Simulation summary

rearranged m-HfO2(001) slab with HF adsorbed on the bare surface at an areal density of 11.4 nm⁻², periodic surface cell, 1.05 nm² in area / r²SCAN+rVV10 (remark: a rebuilt layer, which a real surface needn't reach) / surface-modification-induced change in vacuum level relative to the electrostatic potential at the slab center -1.06 eV